Q: What does r2SCAN with semicore states give for an O atom (bonded to 3 In and 1 Ga at 1.88 to 2.28 Å) in amorphous In-Ga-O with In:Ga = 3:1 (pristine structure from quench run 6) (remark: such values missed their lab check; a learned potential made the glass)?
A: The ¹⁷O quadrupole coupling C_Q (eQV_zz/h) is -3.36 MHz.